| compound | symmetry | case | functional | result | expt. |
|---|---|---|---|---|---|
| tetragonal AlMgCu2Se4 | I-42m | - | DFT-r2SCAN | Fermi-level density of states 0.66 per eV per atom | - |
| triclinic UCu2NaCl8 | P-1 | - | r²SCAN+U | magnetic moment 0.00 μB per atom | - |
| tetragonal Zn3Ba2Sb2O2 | I4/mmm | - | DFT-r2SCAN | nearest-neighbour Zn–O distance 2.15 Å; nearest-neighbour Zn–Sb distance 2.71 Å; nearest-neighbour Ba–O distance 2.75 Å | - |
| orthorhombic InY3O | Ama2 | - | r²SCAN+rVV10 | atomic volume 25.4 A^3/atom | - |
| hexagonal VTa3B8 | P6/mmm | - | DFT-r2SCAN | EFG Vzz (V) 1.20 ×10²¹ V/m²; V quadrupolar asymmetry parameter ηQ 0.15; unsigned quadrupole coupling constant (QCC) of V 1.51 MHz; highest nuclear quadrupole resonance frequency of vanadium 0.322 MHz | - |
| tetragonal Cr5B3 | I4/mcm | - | DFT-r2SCAN | reflectance (λ = 450 nm) 53 %; reflectance (λ = 550 nm) 51 %; reflectance (λ = 633 nm) 52 %; reflectance (λ = 650 nm) 53 % | - |
| cubic Rh7Mo | Fm-3m | - | DFT-r2SCAN | ε1 at 633 nm -30; absorptive part ε2 of the complex permittivity for 633 nm light 40 | - |
| orthorhombic Sn11Ca7Li5 | Cmcm | - | DFT-r2SCAN | nearest-neighbour Li–Sn distance 2.79 Å; smallest tin–tin separation d_min 2.83 Å; nearest-neighbour Ca–Sn distance 3.22 Å; nearest-neighbour Li–Ca distance 3.30 Å | - |
| rhombohedral Ac2GeTe | R-3m | - | r²SCAN+rVV10 | E_form -1.45 eV atom⁻¹ | - |
| triclinic C8H12I2N4Se2 | P-1 | - | r²SCAN+rVV10 | E_form -0.08 eV atom⁻¹ | - |
| orthorhombic In4Ni2LaCa | Amm2 | - | DFT-r2SCAN | average Bader volume of Ca 14.6 Å³; average Bader volume of La 23.4 Å³; average Bader volume of Ni 18.4 Å³; average Bader volume of In 25.2 Å³ | - |
| triclinic Cr3Zn2O8 | P-1 | - | r²SCAN+U shifted to the HSE06 gap | calculated E_onset − Eg 0.13 eV; photon energy hν at the 10 per micron onset of direct absorption 2.16 eV; α at 589 nm (direct transitions only) 7.1 per μm; ideal PCE at 0.5 μm absorber thickness (direct transitions only) 19.9 % | - |
| monoclinic Ga3V8 | C2/m | - | DFT-r2SCAN | bulk modulus 143 GPa | - |
| orthorhombic Sn2Au9Ba3 | Immm | - | DFT-r2SCAN | DOS at EF with SOC 0.33 per eV per atom | - |
| TbIr3B2 | P6/mmm | - | DFT-r2SCAN | Fermi-level density of states 0.28 per eV per atom | - |
| monoclinic PtDyF7 | P21/c | - | DFT-r2SCAN | modulus of elasticity in shear 34.1 GPa; Young's modulus of elasticity 85.7 GPa; Poisson's ratio 0.26; D_calc 6.51 g/cm3; bulk modulus under hydrostatic loading 56.6 GPa; universal elastic anisotropy index 2.4 | - |
| monoclinic AlPtRh6 | C2/m | - | DFT-r2SCAN | average QTAIM charge of Rh -0.28 e; average QTAIM charge of Pt -0.33 e; average QTAIM charge of Al 2.04 e | - |
| orthorhombic Zn2PdCaSi | Imm2 | - | DFT-r2SCAN | single-crystal elastic constant C11 130 GPa; single-crystal elastic constant C12 43.3 GPa; single-crystal elastic constant C13 71.9 GPa; single-crystal elastic constant C22 113 GPa; single-crystal elastic constant C23 84.7 GPa; single-crystal elastic constant C33 120 GPa | - |
| orthorhombic Sc2SbO | Pmmn | - | DFT-r2SCAN | interband contribution to ε2 at 0.5 eV 16; interband contribution to ε2 at 0.75 eV 10; interband contribution to ε2 at 1 eV 10; interband contribution to ε2 at 1.25 eV 10; interband contribution to ε2 at 1.5 eV 11; interband contribution to ε2 at 2 eV 8.8 | - |
| monoclinic Tl2GeCl4F2 | C2/m | - | r²SCAN+rVV10 | atomic volume 22.2 A^3/atom | - |
| cubic Bi4U3 | I-43d | - | r²SCAN+rVV10 | average QTAIM charge of U 1.40 e; average QTAIM charge of Bi -1.05 e | - |
| tetragonal Be12Ta | I4/mmm | - | DFT-r2SCAN | calculated electronic band gap Eg with SOC included 0.00 eV | band gap = 0 eV (metallic, no gap) |
| orthorhombic UK2As2O9 | Pmmn | - | DFT-r2SCAN | EFG Vzz (U) 97.0 ×10²¹ V/m²; U quadrupolar asymmetry parameter ηQ 0.08 | - |
| rhombohedral CuPd3Sr2 | R-3m | - | DFT-r2SCAN | single-crystal elastic constant C11 135 GPa; single-crystal elastic constant C12 61.3 GPa; single-crystal elastic constant C13 54.6 GPa; single-crystal elastic constant C33 143 GPa; single-crystal elastic constant C44 26.3 GPa; single-crystal elastic constant C14 4.4 GPa | - |
| rhombohedral InPd3Sr2 | R-3m | - | DFT-r2SCAN | unsigned quadrupole coupling constant (QCC) of Pd 144 MHz; highest nuclear quadrupole resonance frequency of palladium 42.1 MHz; EFG Vzz (In) -7.68 ×10²¹ V/m²; In quadrupolar asymmetry parameter ηQ 0.00; unsigned quadrupole coupling constant (QCC) of In 143 MHz; highest nuclear quadrupole resonance frequency of indium 23.9 MHz | - |
| orthorhombic Zn7Cu2Ni2 | Imm2 | - | DFT-r2SCAN | ε1 at 633 nm -12; absorptive part ε2 of the complex permittivity for 633 nm light 17 | - |
| VNi4Pd3 | I4/mmm | - | DFT-r2SCAN | unscreened free-electron (Drude) plasma energy 3.60 eV; lowest unscreened intraband plasma energy over electric-field directions 3.17 eV; quasi-static Q_LSPR (−ε1/ε2) at 633 nm 0.60; solar absorptance αs (opaque) 27 %; fraction of daylight transmitted by a 10-nm-thick film 14 %; width of the energy range where the principal components of Re ε differ in sign 0.00 eV | - |
| ZnBeI4 | I222 | - | r²SCAN+rVV10 | electron band mass 0.74 m₀ | - |
| monoclinic RuEu2LiO6 | P21/c | europium-151 Mössbauer spectra | DFT-r2SCAN | isomer shift (IS) at the Eu site relative to EuF3 0.3 mm/s | - |
| V2MoSe4S2 | P3m1 | - | r²SCAN+rVV10 | V 3d PDOS per atom integrated over occupied states 3.9; occupied V 3d band center relative to the valence band maximum -2.20 eV; Mo 4d PDOS per atom integrated over occupied states 5.1; occupied Mo 4d band center relative to the valence band maximum -3.57 eV; Se 4p PDOS per atom integrated over occupied states 4.3; occupied Se 4p band center relative to the valence band maximum -3.08 eV | - |
| monoclinic FeRbS2 | C2/c | - | r²SCAN+rVV10 | distance to the convex hull 0.0 meV per atom; cohesive energy per atom 4.03 eV atom⁻¹; D_calc 3.27 g/cm3 | density = 3.21 g/cm³ (X-ray density, X-ray diffraction) |
| rhombohedral GaCu4P10 | R3m | - | DFT-r2SCAN | reflectance (λ = 450 nm) 41 %; reflectance (λ = 550 nm) 40 %; reflectance (λ = 633 nm) 39 %; reflectance (λ = 650 nm) 38 % | - |